Calculated properties

When tetragonal As6Ga7P (space group I-4m2) is calculated with MACE-MPA-0 (machine-learned potential), the formation enthalpy is -0.36 eV per atom.
When 2H-CSi ([1-100]–[11-20] shear strain: +3%) is calculated with r2SCAN, the mean nearest-neighbor separation is 1.873 angstrom, the minimum first-shell coordination distance d_min of Si is 1.873 angstrom and the distance from Si to its farthest first-shell neighbor is 1.897 angstrom.